DFT results

We ran DFT (LDA) on layered hexagonal (held flat) GaN with Mg on 8.33% of the cation sites and Si on 8.33% of the cation sites (clamped to the wurtzite phase's (0001) plane at 0% biaxial strain, one quasi-random Ga40Mg4Si4N48 cell) (remark: not checked against measurements) and found that its lattice constant a is 3.146 Å and its cell parameter c is 4.909 Å.
We ran DFT-PBEsol on layered h-AlN (constrained flat) with 18.8 cat.% Be and charge-compensating nitrogen vacancies (6.25% of N sites) (zero external stress, random alloy modelled by one Al₃₉Be₉N₄₅ SQS) (remark: not checked against measurements) and found that its lattice constant a is 3.276 Å and its cell parameter c is 4.083 Å.
When AlN in the flat-layer P6_3/mmc-type hexagonal structure (planarity imposed), with Mg on 16.7% and Ti on 16.7% of cation sites (in-plane lattice fixed to that of wurtzite (0001) at +1% biaxial strain, one Al₃₂Mg₈Ti₈N₄₈ special quasirandom structure) is calculated with DFT-r2SCAN (remark: not checked against measurements), the lattice constant a is 3.221 Å and the cell parameter c is 4.374 Å.
When SrTiO₃ (perovskite, 8 f.u. cell, 2 Pb in place of Sr) (1 SQS cell, unstressed, sp. gr. Pm, apc ≤ bpc ≤ cpc) is calculated with DFT-PBEsol (remark: not checked against measurements; its symmetry isn't settled), the a is 3.882 Å, the unit-cell dimension b is 3.911 Å, the unit-cell edge length c is 3.922 Å, the cell volume per formula unit is 59.56 Å^3, the average cation–anion–cation bond angle between linked octahedra is 170.0 degrees and the largest cell-angle deviation Δθ_max from 90° is 0.1 degrees.
When AlN in the flat-layer P6_3/mmc-type hexagonal structure (planarity imposed), with Mg on 16.7% and Hf on 16.7% of cation sites (in-plane lattice fixed to that of wurtzite (0001) at +1% biaxial strain, one Al₃₂Mg₈Hf₈N₄₈ special quasirandom structure) is calculated with DFT-PBEsol (remark: not checked against measurements), the lattice constant a is 3.276 Å and the cell parameter c is 4.453 Å.
When sphalerite-structure AlN:(Be,Hf) with 12.5 at.% Be and 12.5 at.% Hf relative to all cations (zero external stress, random alloy modelled by one Al₃₆Be₆Hf₆N₄₈ SQS) is calculated with DFT-PBEsol (remark: not checked against measurements), the lattice constant a is 4.403 Å.
We ran DFT-r2SCAN on sphalerite-type Al₀.₆₇Sc₀.₃₃N with 4.17% Hf occupancy of the cation sites and 4.17% C occupancy of the anion sites (zero external stress, random alloy modelled by one Al₃₀Sc₁₆Hf₂C₂N₄₆ SQS) (remark: not checked against measurements) and found that its lattice constant a is 4.570 Å.
When layered hexagonal ZnO doped with 8.33 cat% Cd, held flat (in-plane lattice fixed to that of wurtzite (0001) at -1% biaxial strain, one Zn₄₄Cd₄O₄₈ special quasirandom structure) is calculated with DFT (LDA) (remark: not checked against measurements), the lattice constant a is 3.185 Å and the cell parameter c is 4.833 Å.
We ran r2SCAN+rVV10 on AlN in the flat-layer P6_3/mmc-type hexagonal structure (planarity imposed), with Zn on 16.7% and Ge on 16.7% of cation sites (zero external stress, random alloy modelled by one Al₃₂Zn₈Ge₈N₄₈ SQS) (remark: not checked against measurements) and found that its lattice constant a is 3.303 Å and its cell parameter c is 4.304 Å.
When zinc blende AlN with Ga on 16.7% of the cation sites and La on 16.7% of the cation sites (stress-free, one quasi-random Al32Ga8La8N48 cell) is calculated with DFT-PBEsol (remark: not checked against measurements), the lattice constant a is 4.577 Å.
When LaLuO₃ with the perovskite structure (film orientation: (111), biaxial strain: +2%, SG: P21/c, axes: pseudocubic, a ≤ b ≤ c) is calculated with DFT (LDA) (remark: not checked against measurements), the a is 4.114 Å, the unit-cell dimension b is 4.114 Å, the unit-cell edge length c is 4.161 Å, the cell volume per formula unit is 70.36 Å^3, the average cation–anion–cation bond angle between linked octahedra is 142.5 degrees and the largest cell-angle deviation Δθ_max from 90° is 2.0 degrees.
We ran r2SCAN+rVV10 on zinc blende AlN with Zn on 12.5% of the cation sites and W on 4.17% of the cation sites (stress-free, one quasi-random Al40Zn6W2N48 cell) (remark: not checked against measurements) and found that its lattice constant a is 4.412 Å.